binary-encounter-Bethe (BEB) theory on G0W0 levels//ωB97X-D3(BJ) gives gaseous IrCp(CO)(NMe3) (name: carbonyl(cyclopentadienyl)(trimethylamine)iridium) (remark: not checked against measurements) a Maxwellian electron-impact ionization rate coefficient at Te = 2 eV of 3.2e-15 m³/s, a Maxwellian electron-impact ionization rate coefficient at Te = 3 eV of 1.5e-14 m³/s, a Maxwellian electron-impact ionization rate coefficient at Te = 5 eV of 6.9e-14 m³/s and a Maxwellian electron-impact ionization rate coefficient at Te = 10 eV of 2.9e-13 m³/s.
binary-encounter-Bethe (BEB) theory on G0W0 levels//ωB97X-D3(BJ) predicts that gaseous 1,2,4,5-C6H2F4 (name: 1,2,4,5-tetrafluorobenzene) (remark: not checked against measurements) has a Maxwellian electron-impact ionization rate coefficient at Te = 2 eV of 2.3e-16 m³/s, a Maxwellian electron-impact ionization rate coefficient at Te = 3 eV of 1.9e-15 m³/s, a Maxwellian electron-impact ionization rate coefficient at Te = 5 eV of 1.3e-14 m³/s and a Maxwellian electron-impact ionization rate coefficient at Te = 10 eV of 8.1e-14 m³/s.
binary-encounter-Bethe (BEB) theory on G0W0 levels//ωB97X-D3(BJ) predicts that gaseous Ni(MeCp)2 (name: bis(methylcyclopentadienyl)nickel) (remark: not checked against measurements) has a Maxwellian electron-impact ionization rate coefficient at Te = 2 eV of 1.7e-15 m³/s, a Maxwellian electron-impact ionization rate coefficient at Te = 3 eV of 9.8e-15 m³/s, a Maxwellian electron-impact ionization rate coefficient at Te = 5 eV of 5.2e-14 m³/s and a Maxwellian electron-impact ionization rate coefficient at Te = 10 eV of 2.5e-13 m³/s.
binary-encounter-Bethe (BEB) theory on Hartree-Fock orbitals with an ωB97M-V threshold gives gaseous dmap (name: 1-dimethylamino-2-propoxyl radical) (remark: not checked against measurements) a Maxwellian electron-impact ionization rate coefficient at Te = 2 eV of 3.7e-16 m³/s and a Maxwellian electron-impact ionization rate coefficient at Te = 3 eV of 2.7e-15 m³/s.
binary-encounter-Bethe (BEB) theory on G0W0 levels//ωB97X-D3(BJ) gives gaseous InCpMe2 (name: (cyclopentadienyl)dimethylindium) (remark: not checked against measurements) a Maxwellian electron-impact ionization rate coefficient at Te = 2 eV of 1.1e-15 m³/s, a Maxwellian electron-impact ionization rate coefficient at Te = 3 eV of 7.1e-15 m³/s, a Maxwellian electron-impact ionization rate coefficient at Te = 5 eV of 3.9e-14 m³/s and a Maxwellian electron-impact ionization rate coefficient at Te = 10 eV of 1.8e-13 m³/s.
binary-encounter-Bethe (BEB) theory on G0W0 levels//ωB97X-D3(BJ) predicts that gaseous IrF (name: iridium monofluoride) (remark: not checked against measurements) has a Maxwellian electron-impact ionization rate coefficient at Te = 2 eV of 3.9e-16 m³/s, a Maxwellian electron-impact ionization rate coefficient at Te = 3 eV of 2.7e-15 m³/s, a Maxwellian electron-impact ionization rate coefficient at Te = 5 eV of 1.5e-14 m³/s and a Maxwellian electron-impact ionization rate coefficient at Te = 10 eV of 6.5e-14 m³/s.
binary-encounter-Bethe (BEB) theory on G0W0 levels//ωB97X-D3(BJ) predicts that gaseous W(OMe) (name: methoxotungsten) (remark: not checked against measurements; a ground state's spin is unsure) has a Maxwellian electron-impact ionization rate coefficient at Te = 2 eV of 1.8e-15 m³/s, a Maxwellian electron-impact ionization rate coefficient at Te = 3 eV of 8.2e-15 m³/s, a Maxwellian electron-impact ionization rate coefficient at Te = 5 eV of 3.3e-14 m³/s and a Maxwellian electron-impact ionization rate coefficient at Te = 10 eV of 1.2e-13 m³/s.
binary-encounter-Bethe (BEB) theory on G0W0 levels//ωB97X-D3(BJ) predicts that gaseous NiCl2(SMe2) (name: dichloro(dimethyl sulfide)nickel) (remark: not checked against measurements) has a Maxwellian electron-impact ionization rate coefficient at Te = 2 eV of 4.2e-16 m³/s, a Maxwellian electron-impact ionization rate coefficient at Te = 3 eV of 3.6e-15 m³/s, a Maxwellian electron-impact ionization rate coefficient at Te = 5 eV of 2.4e-14 m³/s and a Maxwellian electron-impact ionization rate coefficient at Te = 10 eV of 1.3e-13 m³/s.